Computed values

α-cristobalite SiO<sub>2</sub>(101) slab bearing 4.9 NH<sub>2</sub> per square nanometer of surface, band of the C-H stretch of CH3 bonded to N (the lower in wavenumber of 2 such; one mode per cell) at the reacting site after the step N-H* + Hf(NEtMe)4 → N-Hf(NEtMe)3* + HNEtMe, computational cell 1.6 nm² in area; r2SCAN+rVV10 (remark: one of several forms of this termination; the product may have lower forms); mean length of the stretching bonds: 1.104 Å; Cartesian force constant between the bond's two atoms (along the bond): 26.6 eV/Å²
Si-I, point defect v<sub>Si</sub>, ground-state structure at each charge state q; HSE06 (remark: it may have changed its form); change in formation energy at +2% biaxial strain in the (001) plane in the most favourable orientation (charge +1, Fermi level at the valence band top): 145 meV; change in formation energy at +1% strain under uniaxial stress along [110] in the most favourable orientation (charge +1, Fermi level at the valence band top): 11 meV
reaction Rh(CH2CHCHCH2)Cp(g) + 9 NH3(g) → Rh(s) + 9 HCN(g) + 29/2 H2(g); rev-vdW-DF2 (remark: this method missed its lab check, putting depositions too far uphill); electronic reaction energy: 18.00 eV; reaction free energy with each gas at 1 bar (200 °C): 6.07 eV; reaction free energy with each gas at 1 bar (300 °C): 4.27 eV; reaction free energy with each gas at 1 bar (400 °C): 2.44 eV
an O vacancy with added 2 F near the interface of amorphous Al2O3 on amorphous InGaZn4O7, 2.2 Å into the amorphous InGaZn4O7 from interface 1; r2SCAN (remark: one site in one model; not checked against measurements); binding energy (positive if bound) relative to 2 separate atoms of interstitial F 7.0 Å into the amorphous InGaZn4O7 (Fermi level at the CBM of amorphous InGaZn4O7): 1.03 eV